Calculated properties

Formula  Theory  Remark  log10 of the complex formation constant at 25 °C
the aqueous equilibrium [Co(H2O)6]³⁺ + NH3 ⇌ [Co(NH3)(H2O)5]³⁺ + H2O  DLPNO-CCSD(T)/CBS//B3LYP-D4 plus ωB97M-V/SMD solvation with no outer waters  the same calculation in ωB97M-V/SMD missed its lab check; the method's mean absolute error on like measurements is 9.5 log units  13.8